Computed values

DFT-r2SCAN gives La4O4BrCl3 (P4mm) a net magnetization of 0.00 μB/atom.

r2SCAN with the coupling to phonons gives Li3Ga2 (R-3m) an electronic specific heat coefficient γ calculated with r2SCAN of 2.86 mJ/(mol K²).

DFT-r2SCAN predicts that BaCaHg (I4mm) has a formation energy per atom of -0.41 eV atom⁻¹.

DFT-r2SCAN gives SrPd2Ag3 (Imm2) a volume of 19.6 A^3/atom.